| crystal | space group | functional | density of states within about 0.2 eV of the Fermi level [states/eV per atom] |
|---|---|---|---|
| orthorhombic trinickel aluminide | Cmmm, orthorhombic | rSCAN | 0.801 |